Calculated properties

When a neutral Ni vacancy (site 4 of 4) in Fe4CoPdNi2 (Pm) (48-atom cell) is calculated with DFT (PBEsol), the DOS within ~0.4 eV of E_F is 0.851 states/eV per atom, the spin polarization near the Fermi level is -54.80 %, the total magnetic moment per cell is 84.77 μ_B and the max. atomic spin moment m_s is 2.822 μ_B. We ran DFT-LDA on the neutral point defect Ge(i) in La3Pt4Ge2 (C2/m) (supercell of 27 atoms) and found that its DOS within ~0.4 eV of E_F is 0.564 states/eV per atom. When BaSrNiPtPb6 (Amm2) is calculated with DFT (PBEsol), the DOS within ~0.4 eV of E_F is 0.427 states/eV per atom, the Voigt–Reuss–Hill shear modulus is 13.49 GPa, the aggregate Young's modulus Y (VRH) is 37.47 GPa, the maximum phonon frequency at Γ (simulation cell) is 190.1 cm^-1, the ΔE_mix vs. Amm2 BaSrPt2Pb6 and Amm2 BaSrNi2Pb6 is 0.440 meV/atom and the Poisson's ratio (Voigt–Reuss–Hill average) is 0.388. When Sb substituting for S (site 3 of 5) in Hf4NbS10 (C2/m) (1 in 30) is calculated with rVV10, the DOS within ~0.4 eV of E_F is 0.226 states/eV per atom. We ran DFT (PBEsol) on Ta3Si (P1) (remark: doubtful: it relaxed to a cell whose proportions differ from the given one's by over 8%) and found that its DOS within ~0.4 eV of E_F is 0.667 states/eV per atom. We ran r2SCAN meta-GGA on the neutral point defect V(Nb) in A15 Nb3Bi (supercell of 32 atoms) and found that its DOS within ~0.4 eV of E_F is 0.637 states/eV per atom. When Ni4AuIn (F-43m) is calculated with HSE06 hybrid DFT (remark: not the ground state; doubtful), the DOS within ~0.4 eV of E_F is 0.635 states/eV per atom. When the point defect Au(Zn) in Mg4NiZn (Fmmm) (1/4 substitution) is calculated with HISS, the DOS within ~0.4 eV of E_F is 0.310 states/eV per atom. When the point defect Ni(Co) in MoRuCoAl9 (R3) (1/4 substitution) is calculated with HSE06 hybrid DFT (remark: doubtful: the cells may be in different spin or electronic states, so their differences needn't come from the stated change), the DOS within ~0.4 eV of E_F is 0.143 states/eV per atom, the spin polarization near the Fermi level is -2.40 %, the total magnetic moment per cell is 4.953 μ_B and the max. atomic spin moment m_s is 1.735 μ_B. We ran HSE06 hybrid DFT on ZrTi6Sb6 (P6/mmm) and found that its DOS within ~0.4 eV of E_F is 0.359 states/eV per atom. We ran DFT (PBEsol) on Co substituting for Fe (next to 8 Ni and 4 Pt) in Fe3Pt2Ni7 (P-4m2) (16.7% Co) and found that its DOS within ~0.4 eV of E_F is 0.994 states/eV per atom, its spin polarization near the Fermi level is -59.18 %, its total magnetic moment per cell is 27.29 μ_B and its max. atomic spin moment m_s is 2.992 μ_B. We ran r2SCAN meta-GGA on Co5Ni2Al7 (P-1) and found that its DOS within ~0.4 eV of E_F is 0.332 states/eV per atom, its spin polarization near the Fermi level is 35.82 % and its max. atomic spin moment m_s is 0.800 μ_B. We ran HISS on the neutral point defect S(V) (14-fold site) in V2S (P4/nmm) (supercell of 24 atoms) and found that its DOS within ~0.4 eV of E_F is 0.456 states/eV per atom. We ran DFT-LDA on Ta5V2C7 (R-3m) and found that its DOS within ~0.4 eV of E_F is 0.384 states/eV per atom. We ran r2SCAN meta-GGA on the neutral point defect V(Ir) in IrCuIn4 (P4/mmm) (supercell of 24 atoms) and found that its DOS within ~0.4 eV of E_F is 0.424 states/eV per atom. When the point defect Zn(Mg) (10-fold site) in Mg12Sc (I4/mmm) (doped with 2.08% zinc) is calculated with HSE06 hybrid DFT, the DOS within ~0.4 eV of E_F is 0.390 states/eV per atom. When the point defect Bi(Ba) (10-fold site) in BaIrO3 (C2/c) (1/6 substitution) is calculated with HSE06 hybrid DFT, the DOS within ~0.4 eV of E_F is 0.273 states/eV per atom. We ran HSE06 hybrid DFT on the point defect In(Hf) in Co2HfSi2 (I4/mmm) (doped with 20% indium) and found that its DOS within ~0.4 eV of E_F is 0.279 states/eV per atom. We ran DFT-LDA on the point defect Tl(In) in Zr2InSn (P4/mmm) (1/8 substitution) and found that its DOS within ~0.4 eV of E_F is 0.588 states/eV per atom. We ran DFT (PBEsol) on the point defect I(Te) in MgCu2SnTe4 (P-42m) (1/16 substitution) (remark: doubtful: the average over energy may be far from the value at the Fermi level itself, and can even change the other way) and found that its DOS within ~0.4 eV of E_F is 0.197 states/eV per atom. When the point defect Pb(Sn) (next to 6 Nb and 6 Sn) in TiNbCSn (P-6m2) (1/8 substitution) is calculated with BEEF-vdW, the DOS within ~0.4 eV of E_F is 0.568 states/eV per atom. When a neutral B vacancy in Ta2Fe6B (Fm-3m) (36-atom cell) is calculated with r2SCAN meta-GGA, the DOS within ~0.4 eV of E_F is 0.721 states/eV per atom, the spin polarization near the Fermi level is -75.28 % and the max. atomic spin moment m_s is 2.422 μ_B. We ran WC on YPdGa2 (Cmcm) and found that its DOS within ~0.4 eV of E_F is 0.428 states/eV per atom. We ran r2SCAN meta-GGA on Li substituting for Pd in Pd3Au3Ga2 (P-62m) (1 in 9) and found that its DOS within ~0.4 eV of E_F is 0.352 states/eV per atom. We ran rSCAN on the point defect P(B) in AlB2-type ScB2 (P6/mmm) (1/16 substitution) and found that its DOS within ~0.4 eV of E_F is 0.269 states/eV per atom. We ran DFT (PBEsol) on MgZnRhO4 (Imma) and found that its DOS within ~0.4 eV of E_F is 0.556 states/eV per atom, its spin polarization near the Fermi level is -22.76 % and its max. atomic spin moment m_s is 0.361 μ_B. When the point defect Sn(Al) (site 4 of 5) in Ca2AgAl7 (C222) (1/21 substitution) is calculated with DFT-LDA, the DOS within ~0.4 eV of E_F is 0.289 states/eV per atom. We ran r2SCAN meta-GGA on the neutral point defect Cu(Sn) in Ni2CuSn (P4/mmm) (supercell of 32 atoms) and found that its DOS within ~0.4 eV of E_F is 0.473 states/eV per atom. We ran DFT (PBEsol) on SrNiSnGe2 (I4mm) and found that its DOS within ~0.4 eV of E_F is 0.358 states/eV per atom. We ran AM05 on SrLa2Mg3Pd6Hg3 (F222) and found that its DOS within ~0.4 eV of E_F is 0.494 states/eV per atom. When Nb4Co3Ni3Al2 (Pm) is calculated with BEEF-vdW, the DOS within ~0.4 eV of E_F is 1.251 states/eV per atom. We ran r²SCAN+SOC on a vanadium-on-titanium substitution (8-fold site) in Ti5Ge3 (P6_3/mcm) (1/20 substitution) and found that its DOS within ~0.4 eV of E_F is 0.673 states/eV per atom.